1. CsAgO(101) grown on Ta$_3$N$_5$(001): r2SCAN+rVV10 with HSE06 band edges valence-band edge of CsAgO above that of Ta$_3$N$_5$ -0.433 eV, conduction-band edge of CsAgO above that of Ta$_3$N$_5$ 0.0655 eV
2. SrSe(100)/SiO$_2$(110) [I-42d], coincidence cell 2: r2SCAN+rVV10 shortest interatomic distance across the interface 2.22 Å
3. Ba$_2$ZrO$_4$(001) grown on CdTe(100): r2SCAN+rVV10 with HSE06 band edges valence-band edge of Ba$_2$ZrO$_4$ above that of CdTe -1.72 eV, conduction-band edge of Ba$_2$ZrO$_4$ above that of CdTe 1.60 eV
4. MgGeP$_2$(110) grown on KO(110): r2SCAN+rVV10 with HSE06 band edges valence-band edge of MgGeP$_2$ above that of KO 0.164 eV, conduction-band edge of MgGeP$_2$ above that of KO -1.99 eV